Compound, Symmetry, Method, Permittivity at 633 nm (ε1), Permittivity at 633 nm (ε2)
Zr₆RuN, P-1, r²SCAN, 3.1, 24
YbAu₃, Pmmn, r²SCAN, -13, 14
La₂Pd₃AgAs₄, P-4m2, r²SCAN, 5.3, 15
Ca6CuSb2, P-62m, r2SCAN+rVV10, -2.6, 8.1
Ru₅Rh₄, I4/mmm, r²SCAN, -33, 42
Sc₂Ir₅B₂P, P4/mbm, r²SCAN, 14, 19
Y₄AgS₂, Cmcm, r²SCAN, 0.20, 7.9
LaAuInGa₂, Imm2, r²SCAN, -2.1, 26
Ca2Sn3, Cmce, r²SCAN, -0.71, 16
YRh₂Pt, R-3m, r²SCAN, -8.6, 27
ordered RuSn₀.₅Si₀.₅, P4/mmm, r²SCAN, 6.4, 19
Hf₂CuAuGa₂, P3m1, r²SCAN, 4.9, 26